First-principles data

| formula | case | method | remark | result |
|---|---|---|---|---|
| clean h-La₂O₃(0001) surface | Cl atom (in Cl3Hf; bonded to Hf, and to La of the surface) of the adsorbed product of the step HfCl4 → HfCl3* + Cl*, adsorption density 0.83 nm⁻² | r2SCAN ΔSCF on r2SCAN+rVV10 geometries | not checked against measurements; the product may have lower forms | initial-state part of the Cl 2p3/2 shift (relative to Cl bonded to Hf in gaseous HfCl4) -1.57 eV |
| bare RuAl(110) surface | Cl atom (bonded to W) of intact adsorbed WCl5, adsorption density 1.00 nm⁻² | r2SCAN ΔSCF on r2SCAN+rVV10 geometries | not checked against measurements; at best metastable, as a reacted form is lower | initial-state part of the Cl 2p3/2 shift (relative to Cl bonded to H in gaseous HCl, after adding the adsorbate-free surface's work function) -1.36 eV |
| Si(100)-(2×1), with one H on each dimer atom | Cl atom (bonded to Nb; Cl-Nb 2.33 Å; one of 4 alike) of intact adsorbed NbCl5, coverage 0.85 per nm² | r2SCAN ΔSCF on r2SCAN+rVV10 geometries | not checked against measurements | initial-state part of the Cl 2p3/2 shift (relative to Cl bonded to Nb in gaseous NbCl5, 2.27 Å from its heavy neighbour) -0.94 eV |
| α-cristobalite SiO2(101) with 4.9 single silanols per nm² | Cl atom (in ClF2; bonded to 2 F, and to O of the surface) of reacted ClF3 (split into ClF2HO (with OH from the slab, with no bond to the surface) and F (on Si)), coverage 0.61 per nm² | r2SCAN ΔSCF on r2SCAN+rVV10 geometries | not checked against measurements; other products may be lower | initial-state part of the Cl 2p3/2 shift (relative to Cl bonded to 3 F in gaseous ClF3) -1.16 eV |